When SrCd2ZnSe4 (space group I-4) is calculated with Boltzmann equation in r2SCAN+rVV10, the share of the lattice thermal conductivity that is tunnelling between modes at 300 K by the Boltzmann equation in r2SCAN is 19.31 %, the ratio of the lattice thermal conductivity in r2SCAN with dispersion forces at 300 K in the best direction to that in the worst is 1.48, the lattice thermal conductivity in r2SCAN with dispersion forces at 300 K in the worst direction is 0.63 W/(m K), the mean width of the phonons, as a share of their frequency, in r2SCAN with dispersion forces at 300 K is 4.7 % and the mean lattice thermal conductivity at 300 K by the Boltzmann equation in r2SCAN is 0.83 W/(m K).
We ran Boltzmann equation in r2SCAN on 3R-CuGaO2 and found that its share of the lattice thermal conductivity that is tunnelling between modes at 300 K by the Boltzmann equation in r2SCAN is 0.46 %, its ratio of the best direction's lattice thermal conductivity to the worst's at 300 K by the Boltzmann equation in r2SCAN is 1.85, its lattice thermal conductivity in its worst direction at 300 K by the Boltzmann equation in r2SCAN is 23.65 W/(m K), its mean width of the phonons, as a share of their frequency, at 300 K by the Boltzmann equation in r2SCAN is 1.58 % and its mean lattice thermal conductivity in r2SCAN at 300 K is 30.4 W/(m K).
When DySCl (space group P2_1/c) is calculated with Boltzmann equation in r2SCAN+rVV10, the share of the lattice thermal conductivity that is tunnelling between modes at 300 K by the Boltzmann equation in r2SCAN is 6.00 %, the ratio of the lattice thermal conductivity in r2SCAN with dispersion forces at 300 K in the best direction to that in the worst is 1.63, the lattice thermal conductivity in r2SCAN with dispersion forces at 300 K in the worst direction is 2.10 W/(m K), the mean width of the phonons, as a share of their frequency, in r2SCAN with dispersion forces at 300 K is 2.1 % and the mean lattice thermal conductivity at 300 K by the Boltzmann equation in r2SCAN is 2.90 W/(m K).
When calcite-type GaBO3 is calculated with Boltzmann equation in r2SCAN, the share of the lattice thermal conductivity that is tunnelling between modes at 300 K by the Boltzmann equation in r2SCAN is 2.10 %, the ratio of the best direction's lattice thermal conductivity to the worst's at 300 K by the Boltzmann equation in r2SCAN is 1.03, the lattice thermal conductivity in its worst direction at 300 K by the Boltzmann equation in r2SCAN is 16.93 W/(m K), the mean width of the phonons, as a share of their frequency, at 300 K by the Boltzmann equation in r2SCAN is 1.09 %, the mean lattice thermal conductivity at 300 K by the Boltzmann equation in r2SCAN is 17.12 W/(m K) and the mean lattice thermal conductivity in r2SCAN at 300 K in grains of 20 nm is 6.82 W/(m K).
We ran Boltzmann equation in r2SCAN on Zn5Se4S (space group R3m) and found that its share of the lattice thermal conductivity that is tunnelling between modes at 300 K by the Boltzmann equation in r2SCAN is 1.21 %, its ratio of the best direction's lattice thermal conductivity to the worst's at 300 K by the Boltzmann equation in r2SCAN is 1.17, its lattice thermal conductivity in its worst direction at 300 K by the Boltzmann equation in r2SCAN is 13.28 W/(m K), its mean width of the phonons, as a share of their frequency, at 300 K by the Boltzmann equation in r2SCAN is 1.31 % and its mean lattice thermal conductivity in r2SCAN at 300 K is 14.8 W/(m K).
We ran Boltzmann equation in r2SCAN on Cu2ZnSiTeS3 (space group Cm) and found that its share of the lattice thermal conductivity that is tunnelling between modes at 300 K by the Boltzmann equation in r2SCAN is 1.70 %, its ratio of the best direction's lattice thermal conductivity to the worst's at 300 K by the Boltzmann equation in r2SCAN is 1.28, its lattice thermal conductivity in its worst direction at 300 K by the Boltzmann equation in r2SCAN is 5.10 W/(m K), its mean width of the phonons, as a share of their frequency, at 300 K by the Boltzmann equation in r2SCAN is 2.92 % and its mean lattice thermal conductivity in r2SCAN at 300 K is 5.68 W/(m K).
We ran Boltzmann equation in r2SCAN+rVV10 on Sr2Sn (space group Pnma) and found that its share of the lattice thermal conductivity that is tunnelling between modes at 300 K by the Boltzmann equation in r2SCAN is 10.78 %, its ratio of the best direction's lattice thermal conductivity to the worst's at 300 K by the Boltzmann equation in r2SCAN is 1.07, its lattice thermal conductivity in its worst direction at 300 K by the Boltzmann equation in r2SCAN is 1.13 W/(m K), its mean width of the phonons, as a share of their frequency, at 300 K by the Boltzmann equation in r2SCAN is 1.94 % and its mean lattice thermal conductivity in r2SCAN with dispersion forces at 300 K is 1.17 W/(m K).
We ran Boltzmann equation in r2SCAN+rVV10 on Rb4P2Se9 (space group C2/c) and found that its share of the lattice thermal conductivity that is tunnelling between modes at 300 K by the Boltzmann equation in r2SCAN is 44.76 %, its ratio of the best direction's lattice thermal conductivity to the worst's at 300 K by the Boltzmann equation in r2SCAN is 1.40, its lattice thermal conductivity in its worst direction at 300 K by the Boltzmann equation in r2SCAN is 0.29 W/(m K), its mean width of the phonons, as a share of their frequency, at 300 K by the Boltzmann equation in r2SCAN is 6.31 % and its mean lattice thermal conductivity at 300 K by the Boltzmann equation in r2SCAN is 0.33 W/(m K).
We ran Boltzmann equation in r2SCAN on CuAlTe2 (space group I-42d) and found that its share of the lattice thermal conductivity that is tunnelling between modes at 300 K by the Boltzmann equation in r2SCAN is 1.13 %, its ratio of the lattice thermal conductivity in r2SCAN at 300 K in the best direction to that in the worst is 1.02, its lattice thermal conductivity in r2SCAN at 300 K in the worst direction is 9.68 W/(m K), its mean width of the phonons, as a share of their frequency, in r2SCAN at 300 K is 1.0 % and its mean lattice thermal conductivity at 300 K by the Boltzmann equation in r2SCAN is 9.83 W/(m K). When it is measured, the thermal conductivity is 0.0325 W/(cm K), or 3.25 W/(m K) (chalcopyrite).
We ran Boltzmann equation in r2SCAN on YMoN3 (space group C2/c) and found that its share of the lattice thermal conductivity that is tunnelling between modes at 300 K by the Boltzmann equation in r2SCAN is 6.30 %, its ratio of the best direction's lattice thermal conductivity to the worst's at 300 K by the Boltzmann equation in r2SCAN is 2.05, its lattice thermal conductivity in its worst direction at 300 K by the Boltzmann equation in r2SCAN is 4.20 W/(m K), its mean width of the phonons, as a share of their frequency, at 300 K by the Boltzmann equation in r2SCAN is 1.85 % and its mean lattice thermal conductivity in r2SCAN at 300 K is 6 W/(m K).
When In3AsSe6 (space group P-1) is calculated with Boltzmann equation in r2SCAN+rVV10, the share of the lattice thermal conductivity that is tunnelling between modes at 300 K by the Boltzmann equation in r2SCAN is 19.62 %, the ratio of the best direction's lattice thermal conductivity to the worst's at 300 K by the Boltzmann equation in r2SCAN is 2.30, the lattice thermal conductivity in its worst direction at 300 K by the Boltzmann equation in r2SCAN is 0.58 W/(m K), the mean width of the phonons, as a share of their frequency, at 300 K by the Boltzmann equation in r2SCAN is 3.72 % and the mean lattice thermal conductivity at 300 K by the Boltzmann equation in r2SCAN is 0.91 W/(m K).
We ran Boltzmann equation in r2SCAN+D4 on HfS2Cl2 (space group C2/m) and found that its share of the lattice thermal conductivity that is tunnelling between modes at 300 K by the Boltzmann equation in r2SCAN is 1.78 %, its mean lattice thermal conductivity at 300 K by the Boltzmann equation in r2SCAN is 5.33 W/(m K), its mean width of the phonons, as a share of their frequency, in r2SCAN with dispersion forces at 300 K is 1.4 %, its lattice thermal conductivity in its worst direction at 300 K by the Boltzmann equation in r2SCAN is 0.99 W/(m K) and its ratio of the lattice thermal conductivity in r2SCAN with dispersion forces at 300 K in the best direction to that in the worst is 9.2.
We ran Boltzmann equation in r2SCAN on alpha-SrSiO3 (space group C2/c) and found that its share of the lattice thermal conductivity that is tunnelling between modes at 300 K by the Boltzmann equation in r2SCAN is 11.39 %, its ratio of the best direction's lattice thermal conductivity to the worst's at 300 K by the Boltzmann equation in r2SCAN is 1.41, its lattice thermal conductivity in r2SCAN at 300 K in the worst direction is 2.63 W/(m K), its mean width of the phonons, as a share of their frequency, at 300 K by the Boltzmann equation in r2SCAN is 2.23 % and its mean lattice thermal conductivity at 300 K by the Boltzmann equation in r2SCAN is 3.00 W/(m K).
When Ag2Ga2SeS3 (space group C2) is calculated with Boltzmann equation in r2SCAN, the share of the lattice thermal conductivity that is tunnelling between modes at 300 K by the Boltzmann equation in r2SCAN is 14.94 %, the ratio of the best direction's lattice thermal conductivity to the worst's at 300 K by the Boltzmann equation in r2SCAN is 1.19, the lattice thermal conductivity in its worst direction at 300 K by the Boltzmann equation in r2SCAN is 0.72 W/(m K), the mean width of the phonons, as a share of their frequency, at 300 K by the Boltzmann equation in r2SCAN is 4.00 % and the mean lattice thermal conductivity in r2SCAN at 300 K is 0.79 W/(m K).
When shirokshinite (KNaMg2Si4O10F2) is calculated with Boltzmann equation in r2SCAN, the share of the lattice thermal conductivity that is tunnelling between modes at 300 K by the Boltzmann equation in r2SCAN is 9.72 %, the ratio of the best direction's lattice thermal conductivity to the worst's at 300 K by the Boltzmann equation in r2SCAN is 12.60, the lattice thermal conductivity in its worst direction at 300 K by the Boltzmann equation in r2SCAN is 0.91 W/(m K), the mean width of the phonons, as a share of their frequency, at 300 K by the Boltzmann equation in r2SCAN is 1.71 % and the mean lattice thermal conductivity at 300 K by the Boltzmann equation in r2SCAN is 7.95 W/(m K).
When Li2Ti4O9 (space group P-3c1) is calculated with Boltzmann equation in r2SCAN, the share of the lattice thermal conductivity that is tunnelling between modes at 300 K by the Boltzmann equation in r2SCAN is 20.09 %, the ratio of the best direction's lattice thermal conductivity to the worst's at 300 K by the Boltzmann equation in r2SCAN is 1.11, the lattice thermal conductivity in its worst direction at 300 K by the Boltzmann equation in r2SCAN is 3.85 W/(m K), the mean width of the phonons, as a share of their frequency, at 300 K by the Boltzmann equation in r2SCAN is 3.55 % and the mean lattice thermal conductivity in r2SCAN at 300 K is 3.99 W/(m K).
We ran Boltzmann equation in r2SCAN+rVV10 on YCuTe2 (space group P2/m) and found that its share of the lattice thermal conductivity that is tunnelling between modes at 300 K by the Boltzmann equation in r2SCAN is 7.87 %, its ratio of the best direction's lattice thermal conductivity to the worst's at 300 K by the Boltzmann equation in r2SCAN is 2.03, its lattice thermal conductivity in its worst direction at 300 K by the Boltzmann equation in r2SCAN is 1.41 W/(m K), its mean width of the phonons, as a share of their frequency, at 300 K by the Boltzmann equation in r2SCAN is 3.12 % and its mean lattice thermal conductivity in r2SCAN with dispersion forces at 300 K is 2.1 W/(m K).
When Mg2ZnAs2 (space group P3m1) is calculated with Boltzmann equation in r2SCAN+rVV10, the share of the lattice thermal conductivity that is tunnelling between modes at 300 K by the Boltzmann equation in r2SCAN is 9.99 %, the ratio of the best direction's lattice thermal conductivity to the worst's at 300 K by the Boltzmann equation in r2SCAN is 1.66, the lattice thermal conductivity in its worst direction at 300 K by the Boltzmann equation in r2SCAN is 1.43 W/(m K), the mean width of the phonons, as a share of their frequency, at 300 K by the Boltzmann equation in r2SCAN is 3.56 % and the mean lattice thermal conductivity at 300 K by the Boltzmann equation in r2SCAN is 2.07 W/(m K).
When YSc2N3 (space group P-3m1) is calculated with Boltzmann equation in r2SCAN, the share of the lattice thermal conductivity that is tunnelling between modes at 300 K by the Boltzmann equation in r2SCAN is 2.64 %, the ratio of the best direction's lattice thermal conductivity to the worst's at 300 K by the Boltzmann equation in r2SCAN is 1.11, the lattice thermal conductivity in its worst direction at 300 K by the Boltzmann equation in r2SCAN is 14.85 W/(m K), the mean width of the phonons, as a share of their frequency, at 300 K by the Boltzmann equation in r2SCAN is 1.70 % and the mean lattice thermal conductivity at 300 K by the Boltzmann equation in r2SCAN is 15.89 W/(m K).
We ran Boltzmann equation in r2SCAN on Sr2GeSe4 (space group Ama2) and found that its share of the lattice thermal conductivity that is tunnelling between modes at 300 K by the Boltzmann equation in r2SCAN is 36.82 %, its ratio of the best direction's lattice thermal conductivity to the worst's at 300 K by the Boltzmann equation in r2SCAN is 1.15, its lattice thermal conductivity in its worst direction at 300 K by the Boltzmann equation in r2SCAN is 0.45 W/(m K), its mean width of the phonons, as a share of their frequency, at 300 K by the Boltzmann equation in r2SCAN is 5.36 % and its mean lattice thermal conductivity in r2SCAN at 300 K is 0.48 W/(m K).
We ran Boltzmann equation in r2SCAN+rVV10 on BeAl2SiN4 (space group I-42m) and found that its share of the lattice thermal conductivity that is tunnelling between modes at 300 K by the Boltzmann equation in r2SCAN is 0.21 %, its ratio of the best direction's lattice thermal conductivity to the worst's at 300 K by the Boltzmann equation in r2SCAN is 1.18, its lattice thermal conductivity in its worst direction at 300 K by the Boltzmann equation in r2SCAN is 109.30 W/(m K), its mean width of the phonons, as a share of their frequency, at 300 K by the Boltzmann equation in r2SCAN is 0.24 % and its mean lattice thermal conductivity at 300 K by the Boltzmann equation in r2SCAN is 115.68 W/(m K).
We ran Boltzmann equation in r2SCAN on RbGeIO6 (space group P312) and found that its share of the lattice thermal conductivity that is tunnelling between modes at 300 K by the Boltzmann equation in r2SCAN is 2.02 %, its ratio of the best direction's lattice thermal conductivity to the worst's at 300 K by the Boltzmann equation in r2SCAN is 6.10, its lattice thermal conductivity in its worst direction at 300 K by the Boltzmann equation in r2SCAN is 1.41 W/(m K), its mean width of the phonons, as a share of their frequency, at 300 K by the Boltzmann equation in r2SCAN is 1.26 % and its mean lattice thermal conductivity in r2SCAN at 300 K is 6.2 W/(m K).
We ran Boltzmann equation in r2SCAN on SrP3 (space group C2/m) and found that its share of the lattice thermal conductivity that is tunnelling between modes at 300 K by the Boltzmann equation in r2SCAN is 5.53 %, its ratio of the best direction's lattice thermal conductivity to the worst's at 300 K by the Boltzmann equation in r2SCAN is 1.39, its lattice thermal conductivity in its worst direction at 300 K by the Boltzmann equation in r2SCAN is 2.30 W/(m K), its mean width of the phonons, as a share of their frequency, at 300 K by the Boltzmann equation in r2SCAN is 1.43 % and its mean lattice thermal conductivity at 300 K by the Boltzmann equation in r2SCAN is 2.76 W/(m K).
When Ca3Al2O6 (space group I4/mmm) is calculated with Boltzmann equation in r2SCAN, the share of the lattice thermal conductivity that is tunnelling between modes at 300 K by the Boltzmann equation in r2SCAN is 10.89 %, the ratio of the best direction's lattice thermal conductivity to the worst's at 300 K by the Boltzmann equation in r2SCAN is 1.81, the lattice thermal conductivity in its worst direction at 300 K by the Boltzmann equation in r2SCAN is 4.68 W/(m K), the mean width of the phonons, as a share of their frequency, at 300 K by the Boltzmann equation in r2SCAN is 2.65 % and the mean lattice thermal conductivity in r2SCAN at 300 K is 7.2 W/(m K).